First-principles data

crystal; case; theory; Cl-In distance of the newly formed bond in the product [angstrom]
fluorinated bixbyite In2O3(111), with 3.4 F per nm²; ligand transfer F* + AlCl(CH3)2 → Cl* + AlF(CH3)2, which hands Cl to a top In atom (originally bonded to 3 O and 3 F), 1.78 nm² cell; r2SCAN+rVV10; 2.62